Calculated properties

Compound; System; Method; Remark; log10(k∞,max/s⁻¹) at 200 °C; log10(k∞,max/s⁻¹) at 300 °C; log10(k∞,max/s⁻¹) at 400 °C
the gas-phase reaction Ba(dmae)2 → Ba(dmae) + dmae; dmae: 2-dimethylaminoethoxo; a collision-limit estimate on ωB97M-V//PBE0-D3(BJ); not checked against measurements; -27.4; -18.9; -12.9